According to PBEsol, CoCuAl₂ in No. 123 (in the unit cell of RuCuAl₂) has a net magnetization of 0.15 Bohr magnetons per atom.